Calculated properties

[revPBE] CuNa2F4(010) slab (space group P21/c, No. 14), 13.8 Å film: ionization potential = 5.1 eV
[GGA-PBE] In5PAs4(11-20) slab (space group R3m, No. 160), 4.3 Å film: ionization potential = 5.2 eV